First-principles data

Within transition-state theory on ωB97M-V//r2SCAN+rVV10, the reaction O-InMe2* + O3 → O-InMe(CH2-OOOH)* (oxidant's insertion; following O-H* + InMe3 → O-InMe2* + CH4; the grafted In is bonded to one O and one OH of the surface) on OH-terminated α-cristobalite SiO₂(101), 4.9 single SiOH/nm² (1.63 nm² supercell) (remark: not checked against measurements; one determinant describes ozone poorly) is found to have a log10 of the reaction rate per free site in s⁻¹ from the gas at 1 Torr and 100 °C of -6.3, a log10 of the reaction rate per free site in s⁻¹ from the gas at 1 Torr and 200 °C of -4.5, a log10 of the reaction rate per free site in s⁻¹ from the gas at 1 Torr and 300 °C of -3.3 and a log10 of the reaction rate per free site in s⁻¹ from the gas at 1 Torr and 400 °C of -2.4.
The etch step (*Si)3SiH + H2(g) → (*Si)2SiH2 + *SiH (H2 breaking the Si-Si back bond) on Si(111) with a full layer of H, one on each top Si atom (1.15 nm² supercell) was studied in transition-state theory on ωB97M-V//r2SCAN+rVV10 with a CCSD(T) cluster correction (remark: r2SCAN+rVV10 missed its lab check on barriers), where its log10 of the reaction rate per free site (s⁻¹) from the gas at 1 Torr and 25 °C equals -48.2, its log10 of the reaction rate per free site (s⁻¹) from the gas at 1 Torr and 250 °C equals -25.7 and its log10 of the reaction rate per free site (s⁻¹) from the gas at 1 Torr and 600 °C equals -13.7.
Within transition-state theory on HSE06-D3(BJ)//r2SCAN+rVV10, the reaction Ge2H6(g) → Ge2H5* + H* (dissociative adsorption; Ge2H5 goes to the Ge atom and H to the Si atom) at the two atoms of one dimer (bare Si and bare Ge) on otherwise H-covered Si(001)-2×1 (2.36 nm² cell) (remark: r2SCAN+rVV10 missed its lab check on barriers) is found to have a log10 of the reaction rate per free site in s⁻¹ from the gas at 1 Torr and 400 °C of 3.9, a log10 of the reaction rate per free site in s⁻¹ from the gas at 1 Torr and 600 °C of 3.4, a log10 of the reaction rate per free site in s⁻¹ from the gas at 1 Torr and 800 °C of 3.1, a log10 of the reaction rate per free site in s⁻¹ from the gas at 1 Torr and 1000 °C of 2.9, a log10 of the surface reaction rate constant in s⁻¹, starting from the adsorbed state, at 400 °C of 10.1 and a log10 of the surface reaction rate constant in s⁻¹, starting from the adsorbed state, at 600 °C of 10.6.